Calculated properties

Formula, System, Functional, Remark, Result
the gas-phase protolysis SiHCl2I + HI → SiHClI2 + HCl, -, PW6B95-D3(BJ)//ωB97X-D3(BJ), the same calculation in ωB97M-V missed its lab check on activation energies, "activation enthalpy at 298 K (from separated reactants, singlet path) 152.2 kJ/mol"
gas-phase ligand exchange between Mo(CH₂CHCH₂)₄ and Al(CH₃)₃ to form Mo(CH₂CHCH₂)₃(CH₃) and Al(CH₂CHCH₂)(CH₃)₂, -, r²SCAN-D4//ωB97X-D3(BJ), "not checked against measurements; part of the path wasn't followed, so the barrier may be higher", "activation enthalpy at 298 K (from separated reactants, singlet path) 63.2 kJ/mol"
gas-phase reaction Zr(OH)₃Cl + H₂O → Zr(OH)₄ + HCl, -, r²SCAN-D4//ωB97X-D3(BJ), the same calculation in ωB97M-V missed its lab check on activation energies; the saddle lies below the separated products, "activation enthalpy at 298 K (from separated reactants, singlet path) 8.8 kJ/mol"
gas-phase ligand exchange between Al(CH₃)₂Cl and SiH₂I₂ to form Al(CH₃)ClI and SiH₂ICH₃, -, CCSD(T)//ωB97X-D3(BJ), "not checked against measurements; its basis overbinds saddles with such heavy atoms, so the barrier is probably too low", "activation enthalpy at 298 K (from separated reactants, singlet path) 86.4 kJ/mol"
the gas-phase silylation Ni(dmap)2 + SiH2Cl2 → Ni(SiHCl2)(dmap) + Hdmap, "Hdmap: 1-dimethylamino-2-propanol, dmap: 1-dimethylamino-2-propoxide", PW6B95-D3(BJ)//ωB97X-D3(BJ), "not checked against measurements; the saddle lies below the separated products; spin-contaminated; part of the path wasn't followed, so the barrier may be higher", "activation enthalpy at 298 K (from separated reactants, singlet path) 67.1 kJ/mol"
the gas-phase insertion RhH(CO)4 + SiHCl → Rh(SiH2Cl)(CO)4, -, CCSD(T)//ωB97X-D3(BJ), "the same calculation in ωB97M-V missed its lab check on activation energies; its basis overbinds saddles with such heavy atoms, so the barrier is probably too low", "activation enthalpy at 298 K (from separated reactants, singlet path) -18.1 kJ/mol"
protolysis reaction VCl₄(g) + (CH₃)₃CNH₂(g) → V((CH₃)₃CNH)Cl₃(g) + HCl(g), -, r²SCAN-D4//ωB97X-D3(BJ), the same calculation in ωB97M-V missed its lab check on activation energies, "activation enthalpy at 298 K (from separated reactants, doublet path) 23.6 kJ/mol"
gas-phase ligand exchange between MoO(CH₃)Cl₃ and Al(CH₃)₃ to form MoO(CH₃)₂Cl₂ and Al(CH₃)₂Cl, -, PW6B95-D3(BJ)//ωB97X-D3(BJ), not checked against measurements, "activation enthalpy at 298 K (from separated reactants, singlet path) -34.2 kJ/mol"
vapor-phase oxidative addition (OA) step W(CO)₅ + HF → WHF(CO)₅, -, r²SCAN-D4//ωB97X-D3(BJ), the same calculation in ωB97M-V missed its lab check on activation energies, "activation enthalpy at 298 K (from separated reactants, singlet path) 43.5 kJ/mol"
gas-phase reaction RuCl₄ + N₂H₄ → Ru(NH₂NH)Cl₃ + HCl, -, PW6B95-D3(BJ)//ωB97X-D3(BJ), the same calculation in ωB97M-V missed its lab check on activation energies; a ground state's spin is unsure, "activation enthalpy at 298 K (from separated reactants, triplet path) -58.1 kJ/mol"
gas-phase reaction TaH₂I₃ + H₂ → TaH₃I₂ + HI, -, r²SCAN-D4//ωB97X-D3(BJ), the same calculation in ωB97M-V missed its lab check on activation energies; the saddle lies below the separated products, "activation enthalpy at 298 K (from separated reactants, singlet path) 143.3 kJ/mol"
gas-phase ligand transfer Hf(N(CH₃)₂)4 + SiH(CH₃)₃ -> HfH(N(CH₃)₂)3 + Si(CH₃)₃(N(CH₃)₂), -, r²SCAN-D4//ωB97X-D3(BJ), not checked against measurements, "activation enthalpy at 298 K (from separated reactants, singlet path) 44.7 kJ/mol"